Computed values

When Na₃PS₂Se₂ in #4 is calculated with DFT (PBEsol), the ΔE_f is -0.8 eV atom⁻¹.